1. ordered In₀.₅Ga₀.₅Se (P3m1, #156), free-standing 2D crystal, number of layers: 3: PBE+D3(BJ) (remark: doubtful) ionization potential 5.30 eV
2. Al₂BN₃, point defect V_B[0] in a sheet, supercell size: 24 atoms: PBEsol (remark: doubtful) electron work function 5.25 eV
3. AlIn₂P₃ (P3m1, #156), point defect V_P[0] (next to 3 Al and 1 In), supercell size: 24 atoms: r2SCAN (remark: doubtful: the moment doesn't fit the electron count, so bands are partly filled on this k-mesh) total magnetization of the cell 0.775 Bohr magnetons, highest spin moment of any atom 0.051 Bohr magnetons
4. rutile vanadium dioxide (P4₂/mnm, #136), (100) slab, slab thickness = 4.5 Å: PBE (remark: doubtful: it includes the strain energy of another functional's geometry) specific surface energy 0.73 J/m^2
5. CsTlClI (P4mm): PBEsol lowest optical-branch frequency at the BZ center (negative for an imaginary mode) 20.74 cm⁻¹, mean electronic dielectric constant ε_∞ 3.844, direction-averaged n(0) 1.961
6. WTaCuAl5 (P4/mmm), Zn substituting for Cu, 1 in 4: PBE energy of substitution -0.54 eV
7. BaSr2Ti3O9 (P-3m1): LDA crystal density 5.652 g/cm^3, average nearest-neighbor distance ⟨d_NN⟩ 2.099 Å, unit cell dimension a 5.501 Å, lattice parameter c 6.729 Å, avg. distance from Ba to its 12 NNs 2.764 Å, avg. distance from Sr to its 12 NNs 2.742 Å
8. CGeSi₂ (P3m1, #156), point defect V_Si[0] (site 2 of 4), supercell size: 32 atoms: GFN1-xTB (tight binding) electronic density of states near the Fermi level (within about 0.4 eV) 0.185 states/eV per atom
9. LaFe2P2, (101) film, about 7 Å thick (on the ordered crystal's own axes): PW91 (remark: doubtful) electronic density of states near the Fermi level (within about 0.2 eV) 1.070 states/eV per atom
10. RhAl3 (Pm-3m), (111) surface, 4.4 Å film: PBEsol specific surface energy 1.02 J/m^2
11. Au₃Li (Pm3̄m, #221), (111) slab, slab thickness = 9.2 Å: MS2 calculated band gap 0.00 eV
12. PS₃Zn (C2/m, #12): rev-vdW-DF2 volume per atom 19.8 Å³ per atom
13. delta-dinickel silicide, (001) slab, slab thickness = 14.0 Å: PBEsol specific surface energy 2.34 J/m^2
14. Y2Sc3N5 (C2/m), (100) surface, 4.8 Å film: PBE electron work function 3.73 eV
15. MoSTe₃W (Cm, #8), free-standing 2D crystal, number of layers: 2: PBE+D3(BJ) cleavage energy E_cl 0.60 J/m^2
16. cubic palladium diselenide, point defect Co_Pd, 25% Co doping: r2SCAN electronic density of states near the Fermi level (within about 0.4 eV) 0.604 states/eV per atom